c-boron nitride by rev-vdW-DF2 => bulk modulus 378 GPa [experiment: bulk modulus = 369 GPa (cubic)]